Calculated properties

| Crystal | System | Method | Remark | log10 of the reverse rate constant in s⁻¹ at 400 °C |
|---|---|---|---|---|
| bare W(110) | reaction [C5H7O2]* + MoCl5 → Cl* + [C5H7O2]MoCl4* at a full inhibitor layer of acetylacetone (enol) (bound by Hacac → C5H7O2* + ½ H2; 2.7 per nm²), 1.48 nm² cell, gas at 10 Pa | transition-state theory on optB88-vdW//r2SCAN+rVV10 | not checked against measurements; a lower path may exist; from a constrained structure, not a true saddle; other bonds change too; the top may be a constrained point on the way into the layer; with estimated vibrations | 5.9 |